## monoclinic Gd2Mo3O12
r²SCAN+U results
Gibbs free energy of OH adsorption: 2.35 eV
free energy change from *OH to *O: 2.46 eV

## monoclinic Li4Mo3O8 (C2, No. 5)
r²SCAN+U results
Gibbs free energy of OH adsorption: -1.16 eV
oxygen evolution overpotential η: 1.67 V
free energy change from *OH to *O: 0.31 eV
absolute difference between 1.6 eV and the free energy change of the OH-to-O step: 1.29 eV

## Gd2MoO6 (C2/c)
r²SCAN results
Gibbs free energy of OH adsorption: 2.78 eV
oxygen evolution overpotential η: 1.55 V
free energy change from *OH to *O: 2.11 eV
absolute difference between 1.6 eV and the free energy change of the OH-to-O step: 0.51 eV

## KCrV2O7 (P2/c)
r²SCAN+U results
Gibbs free energy of OH adsorption: 0.46 eV
oxygen evolution overpotential η: 0.88 V
free energy change from *OH to *O: 2.11 eV

## β′-MoO3 (P21/c)
r²SCAN+U results
Gibbs free energy of OH adsorption: 2.55 eV
oxygen evolution overpotential η: 1.32 V
free energy change from *OH to *O: 2.25 eV
absolute difference between 1.6 eV and the free energy change of the OH-to-O step: 0.65 eV

## Ca2V3O8 (C2/m)
r²SCAN+U results
Gibbs free energy of OH adsorption: -0.12 eV
oxygen evolution overpotential η: 1.69 V
free energy change from *OH to *O: 0.61 eV

## triclinic O6UV2 (P-1, No. 2)
r²SCAN+U results
Gibbs free energy of OH adsorption: 0.27 eV

## calcite-type FeBO3 (R-3c)
r²SCAN results
Gibbs free energy of OH adsorption: 1.55 eV
oxygen evolution overpotential η: 0.53 V
free energy change from *OH to *O: 1.76 eV
absolute difference between 1.6 eV and the free energy change of the OH-to-O step: 0.16 eV